Simulation summary

Formula; System; Method; Remark; Bader charge of Ga [e]; Bader region volume of the Ga atom [Å3]; Local magnetic moment of Ga [Bohr magnetons]; dNN of Ga [Å]
Ga at an Ti site in a-Ti42Si8N50; average over sites; r2SCAN meta-GGA; a learned potential made the glass; 1.41; 10.2; 0; 1.91